With DFT-r2SCAN, we obtain for monoclinic Sr₃UN₄ (P2/c, No. 13) an average Bader volume of Sr of 17.8 Å³, an average Bader volume of U of 15.8 Å³ and an average Bader volume of N of 17.2 Å³. Calculations on tetragonal ScTa₄C₄ (I4/m, No. 87) with DFT-r2SCAN yield an average Bader volume of Sc of 10.1 Å³, an average Bader volume of Ta of 13.4 Å³ and an average Bader volume of C of 12.3 Å³. With DFT-r2SCAN, we obtain for monoclinic FeCuSb₄ (P2/m, No. 10) an average Bader volume of Fe of 13.5 Å³, an average Bader volume of Cu of 14.7 Å³ and an average Bader volume of Sb of 26.3 Å³. With r²SCAN+U+rVV10, we obtain for orthorhombic Rb₂NiBr₂Cl₂ (Cmmm, No. 65) an average Bader volume of Rb of 27.4 Å³, an average Bader volume of Ni of 16.6 Å³, an average Bader volume of Br of 40.3 Å³ and an average Bader volume of Cl of 33.0 Å³.